At the HSE06 level, Ni_i in α-arsenic(III) selenide (remark: a lower state may be missing; a charge may not be stable; a further charge may be stable; this method missed its lab check) shows a lowest stable charge of -2 e.

At the PBEsol level, polar orthorhombic (Pca21) HfO2 with Ho on 12.5% of the cation sites and compensating vacancies on 3.12% of the O sites (σ = 0, Hf28Ho4O62 SQS (one configuration), lowest path found for P reversal of 32 f.u., no constraint on the path) (remark: not checked against measurements; its saddle is one of uniform reversal) shows a switching barrier of 33.9 meV per formula unit.